First-principles data

2H-MoS2, S-site N (N_S), 2H polytype, at the measured lattice, charge -1, atom: Mo with 1 N at 2.02 Å and 5 S at 2.41 to 2.42 Å, 2.0 Å from the defect | r2SCAN ΔSCF (remark: such values missed their lab check, which had only other elements) | Mo 3d core-level binding energy shift from the defect-free crystal -0.38 eV | initial-state term of ΔEB(Mo 3d) (defective minus perfect crystal) -0.41 eV | final-state relaxation contribution to the Mo 3d BE shift from the perfect-lattice value 0.03 eV